DFT results

Compound; Symmetry; System; Theory; Remark; E_form [eV]
TiPt3Te8; P-3m1, No. 164; neutral Ti_Pt center (site 1 of 2), pure-element reservoirs, 36-atom supercell; HSE06+D3(BJ); doubtful: it includes the strain energy of another functional's geometry; -0.2
Sc4GeSe3; I4/mmm; neutral Sc interstitial, 32-atom cell, from the pure elements; LDA; doubtful: it includes the strain energy of another functional's geometry; 3.2